Computed values

Ag₇Al₃Zn₂ [P2/m] by r²SCAN → shortest Ag–Ag bond length 2.61 angstrom, nearest-neighbour bond length d(Ag–Zn) 2.66 angstrom, nearest-neighbour bond length d(Ag–Al) 2.77 angstrom
La2Pd3PtSb4 [P-4m2] by r²SCAN → optical reflectivity R at 450 nm 46 %, optical reflectivity R at 550 nm 50 %, optical reflectivity R at 633 nm 50 %, optical reflectivity R at 650 nm 49 %
Br₂S₂V [P1̄] by r2SCAN+rVV10 → ΔHf -0.82 eV atom⁻¹
Ge₂LaMgRu₂ [P4mm] by r²SCAN → Re(ε) at 633 nm 9.5, imaginary part of the dielectric function at 633 nm 18
Y5Pd6 [Cmmm] by r²SCAN → mean atomic volume 21.9 Å³/atom
Ac₃CoO₆ [Cmc2₁] by r2SCAN+U → nearest-neighbour bond length d(Co–O) 1.83 angstrom, nearest-neighbour bond length d(Ac–O) 2.42 angstrom
Pt₃RuY₄ [P4/mmm] by r²SCAN → unscreened intraband plasma energy 5.54 eV, minimum unscreened plasma energy over polarizations 5.18 eV, energy of the lowest-lying plasmon 11.41 eV, plasmonic FOM (−Re ε/Im ε) at 633 nm 0.47, solar-weighted absorptance of an optically thick sample 38 %, VLT (10 nm film) 38 %
YTiN2 [R-3m] by r²SCAN → Y 4d orbital occupancy per atom 1.6, DOS-weighted average of E − EF over occupied Y 4d states -3.94 eV, Ti 3d orbital occupancy per atom 2.3, DOS-weighted average of E − EF over occupied Ti 3d states -3.70 eV, N 2p orbital occupancy per atom 4.2, DOS-weighted average of E − EF over occupied N 2p states -4.32 eV
Ca2Ni3Ge2 [Pmma] by r²SCAN → unscreened intraband plasma energy 2.92 eV, minimum unscreened plasma energy over polarizations 1.19 eV, energy of the lowest-lying plasmon 14.01 eV, plasmonic FOM (−Re ε/Im ε) at 633 nm 0.28, solar-weighted absorptance of an optically thick sample 43 %, VLT (10 nm film) 33 %
CuFeV [Cmcm] by r²SCAN → average Bader charge of V 0.88 e, average Bader charge of Fe -0.51 e, average Bader charge of Cu -0.37 e
RhY₄ [I4₁/amd] by r²SCAN → ΔHf -0.38 eV atom⁻¹
Au₄Ga₄Sr₃ [Immm] by r²SCAN → imaginary part of the interband dielectric function at 0.5 eV 89, imaginary part of the interband dielectric function at 0.75 eV 54, imaginary part of the interband dielectric function at 1 eV 36, imaginary part of the interband dielectric function at 1.25 eV 27, imaginary part of the interband dielectric function at 1.5 eV 20, imaginary part of the interband dielectric function at 2 eV 13